Task: estimate the r2SCAN+rVV10 result for the Ag_i defect in ordered Mg0.75Cd0.25Te (P-43m) (chemically ordered alloy) (remark: the guest may have taken a host atom's site).
Answer: Bader charge on Ag for defect charge state q = -1 0.11 e

Task: estimate the r2SCAN on HSE06 geometries result for zirconium-site vanadium in baddeleyite (ZrO2) (charge 0, spin 1/2, about C1 symmetry, nucleus: O with 1 V at 1.76 Å and 2 Zr at 2.27 to 2.28 Å, 1.76 Å from the atom with the most spin).
Answer: ¹⁷O CQ -1.57 MHz and net unpaired spin inside the atomic Voronoi polyhedron -0.050 electrons

Q: What does r2SCAN on HSE06 geometries give for the S_P–N_P complex in GaP (charge 0, spin 1/2, about Cs symmetry, nucleus: S with 4 Ga at 2.40 to 2.59 Å, part of the defect, 2.59 Å from the atom with the most spin) (remark: this charge is never the stable one)?
A: The e²Qq/h of ³³S is 5.65 MHz and the net unpaired spin inside the atomic Voronoi polyhedron is 0.056 electrons.

Task: estimate the binary-encounter-Bethe (BEB) theory on G0W0 levels//ωB97X-D3(BJ) result for gaseous Rh(Me-amd) (name: (N,N'-dimethylacetamidinato)rhodium) (remark: not checked against measurements; a ground state's spin is unsure).
Answer: total electron impact ionisation cross-section at 50 eV 25.1 Å², total electron impact ionisation cross-section at 70 eV 26.0 Å², total electron impact ionisation cross-section at 100 eV 25.2 Å², total electron impact ionisation cross-section at 200 eV 20.0 Å², total electron impact ionisation cross-section at 500 eV 11.8 Å² and total electron impact ionisation cross-section at 1000 eV 7.15 Å²

Task: estimate the hybrid DFT (HSE06) result for the Cl_C–B_C complex in 4H-SiC (lowest formation energy configuration for each q) (remark: not checked against measurements).
Answer: relaxation volume for q = +2, EF at the VBM 14.9 Å³, trace of the relaxation volume tensor for q = +2, EF at the CBM 15.7 Å³, change in formation energy per unit tensile biaxial strain in the (001) plane for charge state +2 with the Fermi level at the valence band maximum -476 meV/%, dE_f/dε for uniaxial stress ∥ [100] (ε > 0 in tension, q = +2, EF = E_VBM, min. over orientations) -189 meV/% and max ∂E_form/∂ε for [100] uniaxial stress, tension positive, maximum taken over orientations, charge state q = +2, εF = VBM -186 meV/%

Q: What does rev-vdW-DF2 give for an ordered monolayer of the aminosilane C22H49NSi (O-H* + R-SiMe2(NMe2) → O-SiMe2R* + HNMe2, R = octadecyl) on (0001)-oriented alpha-quartz SiO2 substrate with 9.7 geminal surface hydroxyls per nm² (coverage 3.25 molecules nm⁻², 2 per surface cell) (remark: not checked against measurements)?
A: The SAM formation energy per molecule vs the unfunctionalized surface and gas-phase precursor (negative if exothermic) is -1.49 eV and the area-normalized reaction energy with respect to the uncoated substrate and the vapor (negative values favorable) is -4.9 eV/nm².

Task: estimate the DFT-PBEsol result for rutile TiO2 with 4 P for Ti and 1 Ti vacancy in 16 formula units (lowest arrangement found, stress-free, space group P1, the ideal rutile cell's axes a ≤ b) (remark: not checked against measurements; the rutile cell can't hold a distortion that may lower it; undoped rutile TiO2 comes out much too soft; includes local shifts around the defects).
Answer: polar displacement parallel to a averaged over titanium sites 0.041 angstrom, avg. Ti polar shift ∥ b 0.012 angstrom and average polar displacement of Ti along c 0.042 angstrom

Q: What does DFT (r2SCAN) give for the 10 non-hydroxyl O atoms (those within 4 Å of the defect) at interstitial H (charge -1; as a hydroxyl; nearest metals Zn at 2.5 Å, Zn at 2.6 Å, Ga at 2.7 Å, In at 2.7 Å and In at 2.8 Å) in amorphous In-Ga-Zn oxide (In:Ga:Zn = 5:1:6) (remark: not checked against measurements; a learned potential made the glass; it may ionize in a larger cell; metals trap two of the electrons, and in HSE06 such forms are almost never as stable as charge +1; includes a lasting rearrangement of the glass; without the cell's charged background, about 0.2 eV higher per unit of positive charge)?
A: The average initial-state O 1s core-level binding energy shift relative to the same atoms in the defect-free structure is -0.02 eV.

Q: What does r2SCAN+rVV10 give for the removal of one surface atom as H2O(g) on hydroxylated (111) face of MgO carrying 13.1 bridge-bonded OH groups per square nanometer, onto which 8.7 HCl per square nanometer have been adsorbed (A = 0.92 nm² per surface cell) (remark: not checked against measurements; a rebuilt layer, which a real surface needn't reach; an upper bound)?
A: The ΔE_removal at the most favorable site found, with any ligands drawn from the surface is 1.10 eV.

Q: What does hybrid DFT (HSE06) give for the Rh_Ga defect in monoclinic Ga2O3 (charge +2, spin 1, on the Ga site with 6 O at a mean 2.00 Å, about Cs symmetry, nucleus: Ga with 6 O at 1.91 to 2.10 Å, 3.12 Å from the atom with the most spin, mean of 2 alike) (remark: the isotropic part lacks core polarization)?
A: The ⁶⁹Ga isotropic hyperfine coupling is -11.5 MHz and the Ga-69 dipolar hyperfine constant A_dip (A∥ = A_iso + 2A_dip) is 0.34 MHz.

Q: What does DFT (r2SCAN) give for an interstitial tin impurity in amorphous hydrogenated carbon (a-C:H, 36% H) (for q = 0, averaged over cells with only the lowest-energy site of each counted) (remark: this method missed its lab check; the glass is a bond-switching model)?
A: The distance from Sn to its nearest neighbor is 2.19 angstrom.

Q: What does ωB97X-D3(BJ) give for the bimolecular gas-phase insertion step GeH2 + WF6 → W(GeH2F)F5?
A: The 298 K reaction entropy at 1 bar is -129.2 J/(mol K) and the zero-point energy correction to the reaction enthalpy is 13.6 kJ mol⁻¹.

Q: What does RPBE on r2SCAN geometries give for In impurity in TiC (Fm-3m) (Δμi ≤ 0 and vacancy E_f ≥ 0 as the only bounds on the rich limits, no limits from other compounds) (remark: the same calculation in r2SCAN missed its lab check)?
A: The equilibrium activation energy for diffusion by the C vacancy mechanism, relative to its most stable site (Ti-rich limit) is 2.73 eV and the C-rich equilibrium activation enthalpy of diffusion via V_C, with its most stable site as the zero of energy is 4.20 eV.

Task: estimate the RPBE//r2SCAN+rVV10 result for the etch step NF3(g) → F (on 1 Al) + NF2 (on 1 O), with the surface's O-Al and O-Al formed (NF3 breaking its N-F bond) on adsorbate-free α-Al2O3(0001) (A = 1.37 nm² per surface cell) (remark: not checked against measurements).
Answer: ΔE_ads before reaction (negative if bound) -0.05 eV, reaction energy relative to the separated reactants -1.12 eV and energy of reaction ΔEr for the same dissociation to the most energetically favorable product found (referenced to separated reactants, bonding not necessarily as written) -1.61 eV

Q: What does rev-vdW-DF2 give for Si(CH3)3(N(C(CH3)(NCH3))(CH3)) adsorbed on Ni(111)?
A: The nearest-neighbour N_ads–Ni_surf distance is 1.93 angstrom, the nearest-neighbour C_ads–Ni_surf distance is 1.96 angstrom, the d_max(C-N) within the adsorbate is 1.50 angstrom, the adsorbate C–C bond length is 1.52 angstrom, the d_N–Si of the adsorbed species is 1.86 angstrom and the d_max(Si-C) within the adsorbate is 1.89 angstrom.

Task: estimate the r2SCAN molecular dynamics result for one impact of a neutral 50 eV Ar atom on (2×1)-reconstructed silicon (100) surface with one hydrogen atom bonded to each dimer atom (impact at θi = 55°, aimed 1.74 Å off H lying 1.4 Å above the top and 0.54 Å off H lying 1.4 Å above the top, slab held at 0 K, depths counted downward from the highest host atom, negative above it) (remark: one trajectory, not a mean).
Answer: net potential-energy increase ΔEp after 26.1 fs 2.12 eV, net potential-energy increase ΔEp after 30.4 fs 4.67 eV, net potential-energy increase ΔEp after 38.3 fs 11.35 eV, net potential-energy increase ΔEp after 55.4 fs 8.03 eV, net potential-energy increase ΔEp after 87.4 fs 17.19 eV and net potential-energy increase ΔEp after 134.7 fs 21.54 eV